When C on As's site next to a vacancy of As in cubic BAs in F-43m is calculated with DFT (r2SCAN) (remark: C_As–v_As(0) can rearrange into a lower defect; C_As–v_As(-1) can rearrange into a lower defect), the transition level above valence band (0/-1) is 0.81 eV. We ran DD-RSH-CAM on Se vacancy in AgGa2AsSe2 in I-4m2 and found that its transition level above valence band (+2/0) is 0.19 eV, its transition level below conduction band (+2/0) is 1.00 eV, its transition level above valence band (0/-1) is 0.96 eV and its transition level below conduction band (0/-1) is 0.22 eV. We ran hybrid DFT (HSE06) on Li at the Mg position (Li_Mg) in AsI6MgRb in P312, no. 149 (remark: further charges may be stable) and found that its transition level above valence band (0/-1) is 0.66 eV and its transition level below conduction band (0/-1) is 2.56 eV. When C at the As position (C_As) in Ba2CaAl2As4 (barium calcium aluminum arsenide) in C2/m, no. 12 (on the 4i (0.21, 0, 0.18) site) is calculated with DD-RSH-CAM, the transition level above valence band (0/-1) is 0.04 eV and the transition level below conduction band (0/-1) is 0.87 eV.